Computed values

With r2SCAN on r2SCAN+rVV10 geometries, we obtain for reacted MoOCl4 (split into Cl2MoO (on Si) and 2 × Cl (on Si)) on p(2×2) asymmetric-dimer reconstruction of clean Si(100) (adsorbate coverage of 0.85 per nm²) (remark: other products may be lower) a shift of the vacuum level by the adsorbate (relative to the adsorbate-free surface) of 0.07 eV.